Simulation summary

Q: What does HSE06-D3(BJ)//r2SCAN+rVV10 give for the etch step SOCl2(g) → Cl (on 2 Hf) + SOCl (on 2 Hf and 1 O), with the surface's Hf-O parted (SOCl2 breaking its S-Cl bond) on clean m-HfO2(001) (1.06 nm² cell) (remark: not checked against measurements; the surface is metastable, as it has a lower form)?
A: The ΔE_ads before reaction (negative if bound) is -1.50 eV and the reaction energy ΔE_r from the isolated reactants to the product is -3.48 eV.